First-principles data

cubic FeSi (F-43m) by DFT (PBEsol) → density of electronic states g(E) within roughly 0.2 eV on either side of the Fermi level 1.531 states/eV per atom, average vF 1.964 10⁵ m/s, DOS spin polarization near EF -70.88 %, maximum spin magnetic moment on a single atom 1.084 Bohr magnetons, E − E(P213) 1398 meV/atom
trigonal In2GaSe2S2 (P3m1), at a pressure of 2 GPa by r2SCAN+D3(BJ) → unit-cell edge length a 3.927 Å, unit-cell parameter c 12.78 Å, mass density 5.074 g/cm^3, average nearest-neighbor distance 2.464 Å, shortest bond length from In to its first coordination sphere 2.505 Å, longest In–X distance (X = first-shell neighbor) 2.766 Å